First-principles data

r2SCAN meta-GGA predicts that Pt2Sr2Ba in P4/mbm, tetragonal has a mean Bader atomic volume of barium of 34.4 Å³, a mean Bader atomic volume of strontium of 21.1 Å³ and a mean Bader atomic volume of platinum of 36.8 Å³.
r2SCAN+rVV10 predicts that NH4AgWS4 in I-4, tetragonal has a mean Bader atomic volume of silver of 20.9 Å³, a mean Bader atomic volume of tungsten of 14.4 Å³, a mean Bader atomic volume of nitrogen of 16.0 Å³, a mean Bader atomic volume of hydrogen of 3.1 Å³ and a mean Bader atomic volume of sulfur of 29.7 Å³.
r2SCAN meta-GGA gives Fe2Pr2O3S2 in I4/mmm, tetragonal a mean Bader atomic volume of praseodymium of 17.9 Å³, a mean Bader atomic volume of iron of 10.3 Å³, a mean Bader atomic volume of oxygen of 12.7 Å³ and a mean Bader atomic volume of sulfur of 24.8 Å³.
r2SCAN+U gives FeCsF4 in P4/nmm, tetragonal a mean Bader atomic volume of cesium of 32.8 Å³, a mean Bader atomic volume of iron of 7.2 Å³ and a mean Bader atomic volume of fluorine of 14.9 Å³.
r2SCAN meta-GGA gives ZrZn5 in Cmmm a mean Bader atomic volume of zirconium of 15.0 Å³ and a mean Bader atomic volume of zinc of 15.8 Å³.
r2SCAN meta-GGA gives Pt2RhV in Ama2, orthorhombic a mean Bader atomic volume of vanadium of 9.0 Å³, a mean Bader atomic volume of rhodium of 14.7 Å³ and a mean Bader atomic volume of platinum of 16.7 Å³.
r2SCAN meta-GGA gives PtGeSe in P21/c, monoclinic a mean Bader atomic volume of platinum of 20.8 Å³, a mean Bader atomic volume of germanium of 15.1 Å³ and a mean Bader atomic volume of selenium of 21.8 Å³.
r2SCAN meta-GGA gives In2CuCa in Cmcm, orthorhombic a mean Bader atomic volume of calcium of 14.7 Å³, a mean Bader atomic volume of copper of 19.3 Å³ and a mean Bader atomic volume of indium of 27.2 Å³.
r2SCAN meta-GGA predicts that Cu2Ce2O2TeSe in P4mm, tetragonal has a mean Bader atomic volume of cerium of 18.9 Å³, a mean Bader atomic volume of copper of 14.1 Å³, a mean Bader atomic volume of oxygen of 13.0 Å³, a mean Bader atomic volume of tellurium of 32.7 Å³ and a mean Bader atomic volume of selenium of 26.0 Å³.
r2SCAN+rVV10 gives LiBa3N in P63/mmc a mean Bader atomic volume of lithium of 18.1 Å³, a mean Bader atomic volume of barium of 41.8 Å³ and a mean Bader atomic volume of nitrogen of 18.9 Å³.
r2SCAN+U gives FeNaKO3 in C2/c, monoclinic a mean Bader atomic volume of potassium of 18.2 Å³, a mean Bader atomic volume of sodium of 8.2 Å³, a mean Bader atomic volume of iron of 8.2 Å³ and a mean Bader atomic volume of oxygen of 15.5 Å³.
r2SCAN meta-GGA predicts that Ti3SrBa2O9 in Cmm2, orthorhombic has a mean Bader atomic volume of barium of 20.2 Å³, a mean Bader atomic volume of strontium of 15.8 Å³, a mean Bader atomic volume of titanium of 6.9 Å³ and a mean Bader atomic volume of oxygen of 12.4 Å³.
r2SCAN meta-GGA gives ReCe2C2 in Pnma, orthorhombic a mean Bader atomic volume of cerium of 19.5 Å³, a mean Bader atomic volume of rhenium of 20.7 Å³ and a mean Bader atomic volume of carbon of 13.5 Å³.
r2SCAN meta-GGA predicts that Zn12Cu5La2 in R-3m, rhombohedral has a mean Bader atomic volume of lanthanum of 21.9 Å³, a mean Bader atomic volume of copper of 13.8 Å³ and a mean Bader atomic volume of zinc of 15.2 Å³.
r2SCAN meta-GGA gives Bi4Cu4S9 in Pnma a mean Bader atomic volume of bismuth of 22.8 Å³, a mean Bader atomic volume of copper of 13.3 Å³ and a mean Bader atomic volume of sulfur of 24.3 Å³.
r2SCAN meta-GGA gives InCoLa in C2/m, monoclinic a mean Bader atomic volume of lanthanum of 23.8 Å³, a mean Bader atomic volume of cobalt of 17.5 Å³ and a mean Bader atomic volume of indium of 26.5 Å³.